Calculated properties

At the r²SCAN+rVV10 shifted to the HSE06 gap level, Bi1 Se1 Te1 (C2/m, monoclinic) shows a n (λ = 589 nm, E at 9° to c) of 3.80, a refractive index at 589 nm for light polarized almost perpendicular to the bc plane of 4.34 and a refractive index nb at 589 nm of 4.82.
According to r²SCAN+U shifted to the HSE06 gap, V2OF5 (P1) has an index of refraction at 589 nm along a principal axis tilted 47° from b of 1.68, a principal refractive index at 589 nm (36° from a) of 1.92 and an index of refraction at 589 nm along a principal axis tilted 45° from b of 2.15.
At the r²SCAN+rVV10 shifted to the HSE06 gap level, Bi1 F1 Pb1 S2 (P4/nmm, tetragonal) shows a real part of the refractive index at 589 nm with the electric field perpendicular to c of 5.11 and a refractive index at 589 nm for light polarized along c of 3.34.
According to r²SCAN shifted to the HSE06 gap, Ba2 O7 Pu2 (Imma, orthorhombic) has a refractive index at 589 nm for light polarized along a of 2.15, a refractive index nb at 589 nm of 2.19 and a refractive index at 589 nm for light polarized along c of 2.17.
According to r²SCAN+rVV10 shifted to the HSE06 gap, LiPbBiCl6 (P-31c) has a real part of the refractive index at 589 nm with the electric field perpendicular to c of 2.13 and a refractive index at 589 nm for light polarized along c of 2.11.
According to r²SCAN shifted to the HSE06 gap, Cs2 Cu1 O4 Pd1 (Amm2, orthorhombic) has a refractive index at 589 nm for light polarized along a of 0.01, a refractive index nb at 589 nm of 1.63 and a refractive index at 589 nm for light polarized along c of 2.17.
At the r²SCAN+rVV10 shifted to the HSE06 gap level, Cs1 Ge1 S3 Y1 (P2_1/m, monoclinic) shows a n (λ = 589 nm, E at 10° to c) of 2.35, a principal refractive index at 589 nm (32° from a) of 2.63 and a refractive index nb at 589 nm of 3.10.
According to r²SCAN+rVV10 shifted to the HSE06 gap, C8H11N5O4 (P-1, triclinic) has a principal refractive index at 589 nm (29° from a) of 1.49, an index of refraction at 589 nm along a principal axis tilted 42° from b of 1.76 and a n (λ = 589 nm, E at 41° to c) of 2.00.